{"compound": "alpha-Al2O3", "space_group": "R-3c", "system": "Os on Al's site, charge +2, spin 3/2, about C3 symmetry, nucleus: Os with 6 O at 1.91 to 1.96 Å, part of the defect and with the most spin", "method": "DD-PBE0 on HSE06 geometries", "remark": "transition-metal guests' couplings missed their lab check; much of the isotropic part may be the PAW potential's error; the PAW potential made test molecules' isotropic parts too large; the orbital term is left out, and may be large; the isotropic part lacks core polarization", "isotropic hyperfine interaction constant for the osmium-189 nucleus [MHz]": -393}